DFT results

According to r²SCAN+rVV10, the etch step (*O)3Si(NH2) + HF(g) + H2O(g) → (*O)3SiF + H2O(g) + NH3(g) (HF replacing NH2, with H2O as the proton's relay) on α-cristobalite SiO2(101) with a surface NH2 density of 4.9 nm⁻² (1.63 nm² slab model) (remark: the surface is metastable, as it has a lower form) has a change in outward dipole moment per cell after the reaction step and removal of any gaseous product, relative to the surface before the step of -0.32 e Å.

At the B3LYP-D4/C-PCM with no outer waters level, the monoanion [Cu(C10H13N2O8)]⁻ in water solution (distorted octahedral, doublet, ligand bound by 2 amine N and 4 carboxyl O, protonated at carboxyl O; ligand, in any protonation state: ethylenediaminetetraacetate) shows an O–H bond length for the most positively charged H of 0.977 Å, a ZPVE of 656.4 kJ/mol and a CN(Cu) of 6.

At the PBEsol ΔSCF on r²SCAN+rVV10 geometries level, a C atom (in C2H5N; bonded to 3 H and N) of the adsorbed product of the step NMe2* → MeN=CH2* + H* (earlier: NMe2 is adsorbed alone) on bare Cu(111) (coverage 1.14 per nm²) (remark: its lab check passed, but had no case like this; the product may have lower forms) shows a C 1s core-level binding energy relative to E_F (calibrated against one experimental peak) of 285.85 eV.

At the r²SCAN level, the vacancy-chlorine pair (VO–ClO) in monoclinic ZrO2 (P2_1/c, No. 14) (q = +1, 3-fold coordinated O site, host O–Zr bond lengths 2.05–2.16 Å) (remark: such values missed their lab check) shows an initial-state O 1s core-level binding-energy shift relative to the perfect crystal (single atom 2.5 Å from the defect center, lower value of the 2 inequivalent sites at that distance) of 0.30 eV, an initial-state chemical shift of the oxygen 1s binding energy, referenced to the perfect lattice, for the atom with the higher value of 2 distinct kinds lying 2.5 Å from the centre of the defect of 0.37 eV, an initial-state O 1s core-level binding energy shift relative to the pristine crystal for an atom 2.7 Å from the defect center of 0.00 eV, an initial-state O 1s core-level binding energy shift relative to the pristine crystal for an atom 3.0 Å from the defect center of 0.09 eV, an initial-state O 1s core-level binding energy shift relative to the pristine crystal for an atom 3.2 Å from the defect center of 0.05 eV and an initial-state O 1s core-level binding energy shift relative to the pristine crystal for an atom 3.3 Å from the defect center of 0.48 eV.

According to PBE0-D3(BJ) on r²SCAN+rVV10 geometries, the reaction Si-CH3 + CH3OH → Si-OCH3 + CH4 of one molecule with one Si-CH3 bond in porous organosilicate glass (SiCOH) with two methyl groups to three Si (modelled as Si27C18O45H54) (at one 1.85 Å bond picked for a low product, with the attacked Si bonded to 3 O and 1 C, and the leaving C to 3 H and 1 Si at angles of 111°, 111° and 112° to the bond) (remark: not checked against measurements; the glass is a bond-switching model) has a ΔE(free molecule + empty glass → pre-reaction complex) of -0.42 eV.

According to rev-vdW-DF2, the reaction 5 AlH3(N(CH3)3)(g) + ZrBr4(g) → ZrAl3(s) + 2 AlHBr2(g) + 5 N(CH3)3(g) + 13/2 H2(g) (remark: this method missed its lab check, putting depositions too far uphill) has an E_elec(products) − E_elec(reactants) of 0.37 eV, a free energy change of the reaction at 200 °C, 1 bar of each gas of -4.36 eV, a free energy change of the reaction at 300 °C, 1 bar of each gas of -5.27 eV and a free energy change of the reaction at 400 °C, 1 bar of each gas of -6.18 eV.

According to r²SCAN+rVV10, a shorted thin-film capacitor of wurtzite-structured Ga0.67Sc0.33N(0001) with V-terminated VN(111) as top and bottom electrodes (8 cation monolayers, zigzag cation ordering, rock-salt VN electrodes strained to the film's in-plane lattice, single-domain, planes counted in the direction of P) (remark: not checked against measurements; an interface reacted) has a mean net Bader charge on the cations of cation layer 7 of 1.25 e and a mean net Bader charge on the cations of cation layer 8 of 0.65 e.

At the ωB97X-D3(BJ) level, the oxidative addition reaction RhH(CO)3 + GeH4 → RhH2(GeH3)(CO)3 in the gas phase shows a first reactant's Hirshfeld charge on rhodium of 0.07 e, a Ge–H bond length (reacting bond, second reactant) of 1.53 Å, a Ge-H Mayer BO (reacting bond, reactant 2) of 0.96 and a Hirshfeld atomic charge q(Ge) in the second reactant of 0.24 e.

According to harmonic transition-state theory on rev-vdW-DF2, the reaction Hf(cyclo[C(CH2)CHCHCHCH])(CH3O)(MeCp)(CH3)* → Hf(CH3O)(MeCp)(CH3)* + cyclo[C(CH2)CHCHCHCH]* on Hf/N-terminated HfN(100) (remark: this method missed its lab check on barriers; the saddle has no imaginary mode on a rigid slab) has a log10 of the reverse rate coefficient in s⁻¹ per surface site at 300 °C, for unit coverages of the reacting species of 6.4.

At the ωB97M-V/C-PCM//B3LYP-D4 level, the Ge–Ge bond-breaking reaction of N(CH3)4⁺/OH⁻ with Ge(GeH3)3-GeH3, a cluster model for germanium, in water (reactants plus 3 explicit H2O, preformed etchant complex conc. 1 M, direct non-adduct route) (remark: this method missed its lab check) shows a G_rel of the reactant complex (RC) at 25 °C, with the infinitely separated reactants set to zero of 39.9 kJ/mol, a ΔG(INT) relative to isolated reactants (bond cleaved, new group on central atom, T = 25 °C) of 85.5 kJ/mol, a relative Gibbs energy of TS2 (hydrogen transfer, 25 °C, separated reactants as zero) of 106.9 kJ/mol and a Gibbs free energy of the product complex relative to the separated reactants at 25 °C of 44.9 kJ/mol.

At the HSE06 on r²SCAN geometries level, an In atom (bonded to 6 O; 3.70 Å from the defect) at interstitial H (charge -1; as H on metal; nearest metals Zn at 1.6 Å, In at 1.9 Å, Ga at 2.8 Å, In at 2.9 Å and Ga at 3.0 Å) in amorphous phase of In-Ga-Zn-O with 4:1:1 cation stoichiometry (remark: such values missed their lab check, which had only other elements; a learned potential made the glass; usually not the lowest form at this charge; includes a lasting rearrangement of the glass; the sign means little, as η is near 1) shows a ¹¹⁵In quadrupole coupling C_Q (eQV_zz/h) of -114 MHz.

At the PBEsol ΔSCF on r²SCAN+rVV10 geometries level, a C atom (in CH2; bonded to 2 H, and to 3 Ta of the surface) of reacted SiMe3(NMe2) (split into C4H12NSi (on Ta), CH2 (on Ta) and H (on Ta)) on bare θ-TaN(0001), ending in Ta (areal coverage of 1.12 per square nanometer) (remark: not checked against measurements; the surface is metastable, as it has a lower form; other products may be lower) shows a core-level C 1s binding-energy shift (relative to C bonded to 3 H and Si in gaseous SiMe3(NMe2), after adding the adsorbate-free surface's work function) of -1.08 eV.

At the PBEsol on r²SCAN geometries level, Nb-site P in amorphous Ni60Nb40 (averaged over sites) (remark: not checked against measurements; a learned potential made the glass; only 2 sites gave a value) shows an E_f of the substitutional defect relative to bulk P and bulk Nb of -0.63 eV.

At the GGA-PBEsol level, interstitial B at the Σ9 (221)[1-10] symmetric tilt grain boundary in CsCl-type NiAl (1 B per 0.25 nm² of GB, tension ⊥ GB, 0 K, fixed lateral cell, 56-site bicrystal, min. lateral size 4.0 Å, GB–GB distance 14 Å) (remark: not checked against measurements; a lower structure of the boundary may exist; the boundary with B gave way in part first, so it may depend much on the loading steps) shows a change in peak tensile stress relative to the pristine grain boundary of -12.9 %.

At the r²SCAN level, a Zn atom (bonded to 3 O; to 4 O without the defect; 1.44 Å from the defect) at an O vacancy (charge 0; the missing O was bonded to 2 In and 2 Zn; nearest metals Zn at 1.4 Å, Zn at 1.5 Å, In at 2.4 Å, In at 2.6 Å and Zn at 3.6 Å) in amorphous In-Ga-Zn oxide (In:Ga:Zn = 3:1:1) (remark: such values missed their lab check; a learned potential made the glass; the sign means little, as η is near 1) shows a ⁶⁷Zn quadrupole coupling C_Q (eQV_zz/h) of -17.8 MHz and an asymmetry parameter of the nuclear quadrupole interaction of 0.98.

According to r²SCAN, the nitrogen-sulfur pair (N_i–S_N) in hexagonal GaN (ground-state configuration in each charge state) (remark: the pair may not be bound; not checked against measurements) has a V_rel (q = +1, E_F = VBM) of 21.2 Å3, a V_rel (q = +1, E_F = CBM) of 26.9 Å3, a dE_f/dε_∥ ((001) biaxial strain, tension positive, charge state +1, E_F = E_VBM) of -435 meV/%, a minimum ∂E_form/∂ε over orientations, uniaxial tension along [100] with lateral relaxation, charge state +1, Fermi level at E_v of -220 meV/% and a max. dE_f/dε over orientations (uniaxial stress ∥ [100], tensile ε > 0, q = +1, E_F = E_VBM) of -68 meV/%.

At the r²SCAN level, P on Si's site next to a vacancy of Si in 4H-SiC (P63mc) (4H polytype, charge -2, C1 but nearly Cs symmetry, local vibrational mode: the highest of 3 found about its light atoms, mainly a stretch of C-P) shows a vibrational frequency in the harmonic approximation of 1033 1/cm and a harmonic frequency with ¹³C replacing one ¹²C atom 1.69 Å from the defect's P of 1006 1/cm.

According to optB88-vdW//rev-vdW-DF2, BHCl2* → BHCl* + Cl* on Rh(100) (remark: not checked against measurements) has an energy of reaction with all species adsorbed separately of -0.57 eV.

At the HSE level, Re on Ti's site in rutile TiO2 (P42/mnm) (net spin 2 μB at charge +1 and 3 μB at charge 0, in a metastable form at charge +1) (remark: depends on the cell's size) shows a (1+/0) donor level above the valence band of 2.33 eV and a (1+/0) donor level below the conduction band of 1.09 eV.

According to LAK on r²SCAN geometries, a Zn atom (bonded to 4 O; 3.98 Å from the defect) (the lower in coupling of 2 such) at an O vacancy (charge +2; the missing O was bonded to 3 In and 1 Zn; nearest metals In at 2.2 Å, Zn at 2.4 Å, In at 2.4 Å, In at 2.5 Å and Zn at 2.8 Å) in amorphous In-Ga-Zn oxide (In:Ga:Zn = 2:1:3) (remark: such values missed their lab check; a learned potential made the glass) has a ⁶⁷Zn quadrupole coupling C_Q (eQV_zz/h) of 22.0 MHz.

According to r²SCAN, an O atom (bonded to 3 Ga; 3.80 Å from the defect) at interstitial H (charge -1; as a hydroxyl; nearest metals Ga at 2.4 Å, Ga at 2.6 Å, In at 2.7 Å, Ga at 2.9 Å and In at 2.9 Å) in amorphous oxide of In and Ga in the atomic ratio 1:2 (remark: not checked against measurements; a learned potential made the glass; metals trap two of the electrons, and in HSE06 such forms are almost never as stable as charge +1; includes a lasting rearrangement of the glass; without the cell's charged background, about 0.2 eV higher per unit of positive charge; with the core hole its sign may differ) has an initial-state chemical shift of the O 1s binding energy from its mean in the defect-free film of 0.16 eV and a defect-induced initial-state shift in the O 1s binding energy of the same atom of -0.02 eV.

According to optB88-vdW//rev-vdW-DF2, the reaction Sc(Me-amd)Cp2* → ScCp2* + Me-amd* on Al/Sc-terminated Al3Sc(111) precovered with 6.9 H per nm² (2.03 nm² cell, Me-amd: N,N'-dimethylacetamidinate) (remark: the same calculation in rev-vdW-DF2 missed its lab check on clean surfaces' barriers; the search may have missed a lower arrangement of the layer; any barrier to entering the layer is left out; only an estimate, as no saddle converged; further bonds break past the saddle) has a saddle-point energy with respect to the gaseous reactant of 0.01 eV.

At the r²SCAN on r²SCAN+rVV10 geometries level, Mo-doped 2H-WSe2 (P63/mmc) with 4.17% of W sites substituted (6.7×10²⁰ cm⁻³) (layered bulk, periodic dopants (q = 0), undoped r2SCAN+rVV10 cell, w/o SOC) (remark: not checked against measurements) shows an undoped-host energy of the conduction valley 0.25 of the way from K toward H, measured from the CBM of 0.255 eV, a Δ energy of the conduction valley 0.25 of the way from K to H above the CBM, doped vs. undoped of 0.002 eV, a K valley depth below the valence band maximum (undoped host) of 0.225 eV and a change upon doping in how far the K valence valley lies below the VBM of 0.002 eV.

At the rev-vdW-DF2 level, outward diffusion of B at the Si-terminated PtSi(011) surface (axes b < a < c, 1.3 B atoms/nm², from its most stable site 2.37 to 4.73 Å deep to that up to 2.37 Å deep) (remark: not checked against measurements; a host atom moved far off its site) shows an overall barrier height excluding zero-point energy of 0.99 eV, a shift in activation energy due to zero-point vibrations of -0.02 eV and a pre-exponential factor at 300 °C of 7.4e+12 s⁻¹.